Compound  System  Theory  Remark  Work function of the surface without the monolayer [eV]
bare Ir(111)  ordered monolayer of the phosphonic acid C11H25O3P (R-PO(OH)2 → RPO3H* + ½ H2, R = undecyl), 4.49 molecules per nm², 2 per cell  r²SCAN+rVV10 on rev-vdW-DF2 geometries  not checked against measurements  5.64
unmodified aluminum (111)  ordered monolayer of the amine C6H7N (R-NH2 → RNH2*, R = phenyl), 2-molecule cell, 4.84 molecules/nm²  optB88-vdW on rev-vdW-DF2 geometries  not checked against measurements; noisy by about 0.05 eV  4.21
unmodified cobalt (0001)  ordered monolayer of the alcohol C10H5F17O (R-OH → RO* + ½ H2, R = 1H,1H,2H,2H-perfluorodecyl), 1-molecule cell, 3.17 molecules/nm²  optB88-vdW on rev-vdW-DF2 geometries  not checked against measurements; noisy by about 0.05 eV  5.24
uncoated NiAl(110) substrate  ordered monolayer of the phosphonic acid C12H27O3P (R-PO(OH)2 → RPO3* + H2, R = dodecyl), 1-molecule cell, 4.33 molecules/nm²  optB88-vdW on rev-vdW-DF2 geometries  not checked against measurements; noisy by about 0.05 eV  4.92
bare Cu(110)  ordered monolayer of the phosphonic acid C8H19O3P (R-PO(OH)2 → RPO3H* + ½ H2, R = octyl), 3.19 molecules per nm², 2 per cell  r²SCAN+rVV10 on rev-vdW-DF2 geometries  not checked against measurements  4.55
uncoated RuO<sub>2</sub>(110) substrate  ordered monolayer of the carboxylic acid C13H26O2 (R-COOH → RCOO* + H*, R = dodecyl, H* on a surface anion), 1-molecule cell, 2.55 molecules/nm²  r²SCAN+rVV10 on rev-vdW-DF2 geometries  not checked against measurements; r2SCAN+rVV10's magnetism here may be an artefact  5.60